At the r2SCAN meta-GGA level, W5Te8 (space group C2/m) (ε_[001] = +1.5%, uniaxial) shows a unit-cell parameter a of 12.59 Å, a lattice parameter b of 7.745 Å, a c-axis lattice parameter of 9.047 Å, a crystal density of 10.19 g/cm^3, a mean distance to the closest neighbouring atom of 2.691 Å and a minimum first-shell distance around W of 2.651 Å. According to HSE12, IrNiAg3Ru2 (space group Cm) has a magnetic moment per atom of 0.68 μB per atom. According to r2SCAN+rVV10, NbHfPt2S8 (space group C2/m) has a mean distance d_avg of the 6 nearest atoms from the Hf site of 2.533 Å. According to MACE-MPA-0 (machine-learned potential), Ba2CuCd4Al3 (space group P-4m2) has a min. optical phonon freq. at Γ (imag. as negative) of -30.49 cm^-1. According to HSE06 hybrid DFT, Ta2In2C (space group R-3m) has a N(E) within ~0.2 eV of EF of 0.288 states/eV per atom. According to r2SCAN meta-GGA, Cd6S5Te (space group C2) has an enthalpy of formation of -0.77 eV atom⁻¹. According to HSE06 hybrid DFT, RuCo6Ag3 (space group P3m1) (ε_[1-100] = +2.4%, uniaxial) (remark: doubtful) has a V/N of 14.5 Å3/atom. At the GGA-PBEsol level, β-Li3PO4 (space group Pmn21) (-3% uniaxial strain along [100]) shows an E_strain of 3.140 meV/atom and an axial stress under uniaxial loading (tensile positive) of -3.221 GPa. At the r2SCAN meta-GGA level, YRh6Ge4 (space group P-6m2) shows a N(E) within ~0.4 eV of EF of 0.406 states/eV per atom. At the GGA-PBEsol level, Ir3Ni4 (space group Imm2) shows a V/N of 12.1 Å3/atom. At the optB86b-vdW level, Ta6W5Ru (space group Immm) shows a calculated E_gap of 0.00 eV. At the MACE-MPA-0 (machine-learned potential) level, Ba4AsO6 (space group R-3c) (remark: without LO-TO splitting) shows a highest phonon wavenumber at q = 0 (without LO–TO splitting) of 400 cm^-1.